{"compound": "orthorhombic MgTa2N4", "space_group": "#63", "system": "H interstitial", "method": "DFT-r2SCAN", "volume that one added H atom takes up [Å³]": 3.0, "change of the cell's net moment with one H atom added [μB]": 0.00}
{"compound": "tetragonal Zr3SiO8", "space_group": "#121", "system": "H interstitial", "method": "DFT-r2SCAN", "volume that one added H atom takes up [Å³]": 8.0, "change of the cell's net moment with one H atom added [μB]": 0.99}
{"compound": "AgIn3P2Te2", "space_group": "P-4m2", "system": "interstitial H", "method": "r2SCAN+rVV10", "volume that one added H atom takes up [Å³]": 5.9, "change of the cell's net moment with one H atom added [μB]": 0.00}
{"compound": "Gd3Cu3Sb4", "space_group": "I-43d", "system": "interstitial H", "method": "DFT-r2SCAN", "volume that one added H atom takes up [Å³]": 5.2, "change of the cell's net moment with one H atom added [μB]": 0.91}
{"compound": "chalcopyrite ZnSiSb2", "system": "H interstitial", "method": "DFT-r2SCAN", "volume that one added H atom takes up [Å³]": 2.4, "change of the cell's net moment with one H atom added [μB]": 0.00}
{"compound": "inverse spinel MgGa2O4", "space_group": "#74", "system": "H interstitial", "method": "DFT-r2SCAN", "volume that one added H atom takes up [Å³]": 9.5, "change of the cell's net moment with one H atom added [μB]": 0.00}